1. monoclinic Cd3GeO5 in #4, carriers: electrons: HSE06 hybrid DFT HSE06 conduction-band effective mass in the light-mass direction 0.24 m_e, largest principal electron effective mass (HSE06) 0.25 m_e, m*_DOS,e (HSE06) 0.24 m_e, assured HSE06 electron DOS effective mass 0.24 m_e, electron Fermi-surface complexity factor calculated with the HSE06 hybrid functional 1, assured electron complexity factor (HSE06) 1
2. rhombohedral BiMgZnInO6 in #146, carriers: electrons: HSE06 hybrid DFT HSE06 conduction-band effective mass in the light-mass direction 0.28 m_e, largest principal electron effective mass (HSE06) 0.31 m_e, assured HSE06 electron DOS effective mass 0.28 m_e, electron Fermi-surface complexity factor calculated with the HSE06 hybrid functional 1, assured electron complexity factor (HSE06) 1, smallest vertical energy difference, up to 5 eV, between the electron band and the next band near the conduction band edge in HSE06 4.60 eV
3. orthorhombic PbGe7O16 in #65, carriers: electrons: HSE06 hybrid DFT HSE06 conduction-band effective mass in the light-mass direction 0.24 m_e, largest principal electron effective mass (HSE06) 0.30 m_e, m*_DOS,e (HSE06) 0.26 m_e, assured HSE06 electron DOS effective mass 0.26 m_e, electron Fermi-surface complexity factor calculated with the HSE06 hybrid functional 1, assured electron complexity factor (HSE06) 1
4. orthorhombic ordered Mg0.6Zn0.4InNS in #26, carriers: electrons: HSE06 hybrid DFT HSE06 conduction-band effective mass in the light-mass direction 0.16 m_e, largest principal electron effective mass (HSE06) 0.51 m_e, assured HSE06 electron DOS effective mass 0.23 m_e, electron Fermi-surface complexity factor calculated with the HSE06 hybrid functional 1, assured electron complexity factor (HSE06) 1, HSE06 minimum direct CB1–CB2 splitting near the CBM 1.49 eV